DFT results

| Crystal | Space group | Case | Functional | Remark | Result |
|---|---|---|---|---|---|
| α-cristobalite SiO2(101) with a surface NH2 density of 4.9 nm⁻² | - | etch step (*O)3Si(NH2) + HCl(g) → (*O)2SiCl(NH2) + *OH (HCl breaking the Si-O back bond), 1.63 nm² cell | r²SCAN+rVV10 | the surface is metastable, as it has a lower form | zero-point vibrational energy (ZPVE) contribution to the transition state energy relative to isolated reactants 0.15 eV; zero-point vibrational energy (ZPVE) contribution to the reaction energy from isolated reactants to product 0.14 eV |
| monoclinic HfO2 | P21/c | W on Hf's site next to a vacancy of O, on the O site with 3 Hf neighbours at a mean 2.08 Å, net spin 3 μB at charge -1 and 2 μB at charge -2 | DFT (r2SCAN) | the spin is unsure | mass-weighted structural difference ΔQ = (Σ mi ΔR_i²)^½ between charge states -1 and -2 2.73 amu^½ Å; largest atomic displacement between the -1 and -2 charge states 0.15 Å |